crystal, case, functional, remark, result
"As-doped SnO₂ (P42/mnm, 4.17% of Sn sites substituted, 1.1×10²¹ cm⁻³)", "periodic dopants in the neutral charge state, lattice vectors of the r2SCAN-relaxed undoped host, spin-orbit effects omitted", TASK on r2SCAN geometries, the same calculation in HSE06 missed its lab check; the Fermi level is uncertain, Fermi level relative to the valence band maximum 3.321 eV; upward shift of the absorption onset energy 0.863 eV
InGaZnO4 (R3m) with Zr on 11.1% of the In sites (1.4×10²¹ cm⁻³), "crystal with Ga and Zn in separate layers, periodic array of neutral dopants, at the undoped r2SCAN lattice, no spin-orbit coupling", DFT-r2SCAN, the same calculation in HSE06 missed its lab check, Fermi level relative to the valence band maximum 3.103 eV; upward shift of the absorption onset energy 1.366 eV; electron optical mass 0.482 m_0; bare plasma energy 1.97 eV
4H-SiC (P63mc) with P on 2.08% of the Si sites (1.0×10²¹ cm⁻³), "periodic array of neutral dopants, site beside 4 C (quasi-cubic), at the undoped r2SCAN lattice, site symmetry 3m, no spin-orbit coupling", HSE06 on r2SCAN geometries, "this method missed its lab check; another form is close in energy, and other methods may prefer it", Fermi level relative to the valence band maximum 3.435 eV; electron optical mass 0.429 m_0; bare plasma energy 1.80 eV
"As-doped Ge (Fd-3m, 8.1×10²⁰ cm⁻³, 1.85 at.% substitutional As)", "periodically doped with neutral impurities, r2SCAN cell parameters from before doping, excluding SOC, CB edge read at the L point", LAK on r2SCAN geometries, the same calculation in HSE06 missed its lab check; the Fermi level is uncertain; the sampled k-points may miss some valleys, Fermi level relative to the valence band maximum 1.116 eV; upward shift of the absorption onset energy 0.359 eV
"InAs:S (F-43m, N_S = 5.6×10²⁰ cm⁻³, 3.12% of As sites)", "neutral dopant repeated periodically, cell clamped at the dopant-free r2SCAN+rVV10 lattice, SO coupling ignored", TASK on r2SCAN geometries, the same calculation in HSE06 missed its lab check; the sampled k-points may miss some valleys, Fermi level relative to the valence band maximum 1.895 eV; upward shift of the absorption onset energy 1.366 eV; electron optical mass 0.269 m_0; bare plasma energy 1.69 eV
SnO2 (P42/mnm) with H on 1.56% of the O sites (8.6×10²⁰ cm⁻³), "periodic array of neutral dopants, at the undoped r2SCAN lattice, no spin-orbit coupling", LAK on r2SCAN geometries, the same calculation in HSE06 missed its lab check; the Fermi level is uncertain, Fermi level relative to the valence band maximum 3.264 eV; upward shift of the absorption onset energy 1.236 eV
"Bi-doped Ge (Fd-3m, 2.0×10²⁰ cm⁻³, 0.463 at.% substitutional Bi)", "periodically doped with neutral impurities, r2SCAN cell parameters from before doping, excluding SOC, CB edge read at the L point", LAK on r2SCAN geometries, the same calculation in HSE06 missed its lab check; the sampled k-points may miss some valleys, Fermi level relative to the valence band maximum 0.911 eV; upward shift of the absorption onset energy 0.132 eV; electron optical mass 0.161 m_0; bare plasma energy 1.32 eV
P-4m2 Si₃Ge containing P_Ge substitutional defects at 1.9×10²⁰ cm⁻³ (1.56% of all Ge sites), "atomically ordered alloy, neutral dopants on a regular lattice, r2SCAN cell of the dopant-free crystal, SOC off", DFT-r2SCAN, the same calculation in HSE06 missed its lab check; the sampled k-points may miss some valleys, Fermi level relative to the valence band maximum 0.760 eV; electron optical mass 0.456 m_0; bare plasma energy 0.755 eV
"Bi-doped Si₃Ge (P-4m2, 1.5×10²¹ cm⁻³, 4.17% of Si sites substituted)", "ordered alloy, periodic array of neutral dopants, site beside 2 Si and 2 Ge, at the undoped r2SCAN lattice, site symmetry mm2, no spin-orbit coupling", LAK on r2SCAN geometries, "the same calculation in HSE06 missed its lab check; another form is close in energy, and other methods may prefer it; the sampled k-points may miss some valleys", Fermi level relative to the valence band maximum 1.294 eV; electron optical mass 0.489 m_0; bare plasma energy 2.06 eV
hexagonal ZnO (P63mc) with Br substituting for 6.25% of the O atoms (2.6×10²¹ cm⁻³), "periodic dopants in the neutral charge state, lattice vectors of the r2SCAN-relaxed undoped host, spin-orbit effects omitted", DFT-r2SCAN, the same calculation in HSE06 missed its lab check; the Fermi level is uncertain, Fermi level relative to the valence band maximum 2.902 eV; upward shift of the absorption onset energy 1.899 eV
InGaZnO₄ (space group R3m) with 4% Sn substitution on the Ga sublattice (4.9×10²⁰ cm⁻³), "gallium and zinc occupying different crystal layers, neutral dopant superlattice, r2SCAN cell parameters of the undoped host, SOC excluded", DFT-r2SCAN, the same calculation in HSE06 missed its lab check, Fermi level relative to the valence band maximum 2.456 eV; upward shift of the absorption onset energy 0.714 eV; electron optical mass 0.355 m_0; bare plasma energy 1.38 eV
"Cl-doped SnO₂ (P42/mnm, 3.12% of O sites substituted, 1.7×10²¹ cm⁻³)", "periodically arranged neutral dopants, cell fixed to the undoped r2SCAN one, site point group mm2, spin-orbit interaction omitted", HSE06 on r2SCAN geometries, "this method missed its lab check; another form is close in energy, and other methods may prefer it", Fermi level relative to the valence band maximum 4.303 eV; upward shift of the absorption onset energy 1.712 eV; electron optical mass 0.431 m_0; bare plasma energy 2.35 eV
β-Ga2O3 (C2/m) with Zr on 4.17% of the Ga sites (1.6×10²¹ cm⁻³), "periodic array of neutral dopants, site beside 6 O, at the undoped r2SCAN lattice, site symmetry m, no spin-orbit coupling", DFT-r2SCAN, the same calculation in HSE06 missed its lab check, Fermi level relative to the valence band maximum 4.407 eV; upward shift of the absorption onset energy 1.455 eV; electron optical mass 0.492 m_0; bare plasma energy 2.11 eV
"GaAs:Se (F-43m, N_Se = 3.4×10²⁰ cm⁻³, 1.56% of As sites)", "periodic dopants in the neutral charge state, lattice vectors of the r2SCAN-relaxed undoped host, spin-orbit effects omitted", TASK on r2SCAN geometries, the same calculation in HSE06 missed its lab check; the sampled k-points may miss some valleys, Fermi level relative to the valence band maximum 2.073 eV; upward shift of the absorption onset energy 0.583 eV; electron optical mass 0.195 m_0; bare plasma energy 1.56 eV
3C-SiC (F-43m) with P on 3.7% of the Si sites (1.8×10²¹ cm⁻³), "periodic array of neutral dopants, at the undoped r2SCAN lattice, no spin-orbit coupling", HSE06 on r2SCAN geometries, this method missed its lab check, Fermi level relative to the valence band maximum 2.881 eV; electron optical mass 0.367 m_0; bare plasma energy 2.59 eV
hexagonal ZnO (P63mc) with Ge substituting for 2.78% of the Zn atoms (1.2×10²¹ cm⁻³), "periodic dopants in the neutral charge state, lattice vectors of the r2SCAN-relaxed undoped host, spin-orbit effects omitted", DFT-r2SCAN, the same calculation in HSE06 missed its lab check; the Fermi level is uncertain, Fermi level relative to the valence band maximum 2.718 eV; upward shift of the absorption onset energy 1.698 eV
"Nb-doped β-Ga₂O₃ (C2/m, 8.33% of Ga sites substituted, 3.2×10²¹ cm⁻³)", "periodic supercell, dopant charge state q = 0, site next to 6 O, undoped r2SCAN cell parameters, site point group m, SOC not included", LAK on r2SCAN geometries, "the same calculation in HSE06 missed its lab check; dopant states pin the Fermi level, so the carrier count is an estimate", Fermi level relative to the valence band maximum 4.080 eV; upward shift of the absorption onset energy 0.831 eV
tantalum-doped β-Ga₂O₃ (C2/m) at a doping level of 9.5×10²⁰ cm⁻³ (2.5% of the gallium sites), "r2SCAN cell dimensions of the dopant-free crystal, periodic neutral dopants on 6-coordinate sites with O ligands, spin-orbit effects excluded", DFT-r2SCAN, the same calculation in HSE06 missed its lab check, Fermi level relative to the valence band maximum 4.064 eV; upward shift of the absorption onset energy 1.105 eV; electron optical mass 0.438 m_0; bare plasma energy 1.73 eV
"heavily P-doped Si₃Ge (P-4m2, doping level 1.5×10²¹ cm⁻³, 12.5% of Ge replaced)", "atomically ordered alloy, neutral dopants on a regular lattice, r2SCAN cell of the dopant-free crystal, SOC off", HSE06 on r2SCAN geometries, this method missed its lab check; the sampled k-points may miss some valleys, Fermi level relative to the valence band maximum 1.392 eV; electron optical mass 0.444 m_0; bare plasma energy 2.16 eV
"Hf-doped β-Ga₂O₃ (C2/m, 8.33% of Ga sites substituted, 3.2×10²¹ cm⁻³)", "r2SCAN cell dimensions of the dopant-free crystal, periodic neutral dopants on 6-coordinate sites with O ligands, spin-orbit effects excluded", HSE06 on r2SCAN geometries, this method missed its lab check, Fermi level relative to the valence band maximum 6.016 eV; upward shift of the absorption onset energy 1.891 eV; electron optical mass 0.570 m_0; bare plasma energy 2.77 eV
"InP:S (F-43m, N_S = 3.1×10²⁰ cm⁻³, 1.56% of P sites)", "neutral dopant repeated periodically, cell clamped at the dopant-free r2SCAN+rVV10 lattice, SO coupling ignored", DFT-r2SCAN, the same calculation in HSE06 missed its lab check; the Fermi level is uncertain; the sampled k-points may miss some valleys, Fermi level relative to the valence band maximum 1.886 eV; upward shift of the absorption onset energy 0.883 eV
4H-SiC (P63mc) doped with phosphorus to 1.0×10²¹ cm⁻³ (2.08% of the carbon sites), "periodic neutral impurity centers of 3m symmetry, hexagonal site with a first shell of 4 Si, pristine r2SCAN lattice vectors, non-SOC calculation", TASK on r2SCAN geometries, "the same calculation in HSE06 missed its lab check; another form is close in energy, and other methods may prefer it", Fermi level relative to the valence band maximum 3.198 eV; electron optical mass 0.425 m_0; bare plasma energy 1.81 eV
"InAs:Si (F-43m, N_Si = 6.6×10²⁰ cm⁻³, 3.7% of In sites)", "neutral dopant repeated periodically, cell clamped at the dopant-free r2SCAN+rVV10 lattice, SO coupling ignored", HSE06 on r2SCAN geometries, this method missed its lab check; the Fermi level is uncertain; the sampled k-points may miss some valleys, Fermi level relative to the valence band maximum 1.670 eV; upward shift of the absorption onset energy 1.398 eV
"In₂O₃ (cubic, Ia-3) with a substitutional W content of 9.5×10²⁰/cm³ (3.12% of In lattice sites)", "ordered array of neutral impurities, 6 nearest-neighbor O, pure host's r2SCAN lattice, local symmetry 2, spin-orbit coupling neglected", LAK on r2SCAN geometries, "the same calculation in HSE06 missed its lab check; another form is close in energy, and other methods may prefer it", Fermi level relative to the valence band maximum 3.127 eV; upward shift of the absorption onset energy 1.218 eV; electron optical mass 0.408 m_0; bare plasma energy 1.80 eV